First-principles data

Within DFT-HSE06, Ga2BeBr4 (space group P21) is found to have a calculated minimum direct band gap of 3.83 eV. Within DFT-r2SCAN, the (0001) surface of Ni3As2S2 (space group P-3m1) (no spin) is found to have a surface energy σ of 0.1 J m⁻². a Σ3(112) V boundary containing both B and C solutes was studied in PBE, where its interfacial energy of the grain boundary equals -0.849 J m⁻², its solute segregation energy equals -0.682 eV per solute and its embrittlement energy equals 0.214 eV per solute. the AgPdY2(111) surface (space group Fm-3m) was studied in DFT-r2SCAN, where its surface energy σ equals 1.2 J m⁻².